formula & symmetry & case & method & remark & ionization energy [eV] \\
\hline
K2NaSbO4 & I-4 & (100)-oriented surface, 15.3 Å slab & PBEsol & - & 6.0 \\
Al4P3As & P3m1 & (11-20)-oriented surface, 3.9 Å slab & HSE06 & - & 6.4 \\
MgS2 & R-3m & (11-20)-oriented surface, 9.8 Å slab & r²SCAN+D4 & - & 5.2 \\
Sn2BiSbTe5 & Cm & (010)-oriented surface, 9.3 Å slab & PBEsol & - & 4.4 \\
Ga4Se3S & C2/m & sheet, 1 layer & LDA & doubtful & 5.9 \\
Gd2Ge2O7 & C2/m & (110) surface, 16.6 Å film & PBEsol & - & 6.2 \\
Bi4Sb2S2Te7 & - & isolated sheet & r2SCAN & doubtful & 5.6 \\
MgCd2Zn2S5 & Imm2 & (100)-oriented surface, 7.9 Å slab & r2SCAN & - & 6.2 \\
Sn2PtS5Se & - & isolated sheet & r2SCAN & doubtful & 6.5 \\
ZnPo & F-43m & (110)-oriented surface, 11.1 Å slab & r²SCAN+D3(BJ)-ATM+SOC & - & 4.3 \\
CaTi2WO8 & C2/m & (010)-oriented surface, 9.6 Å slab & PBEsol & - & 7.0 \\
Sc2InN3 & Cmcm & (001)-oriented surface, 9.1 Å slab & TASK & - & 3.8 \\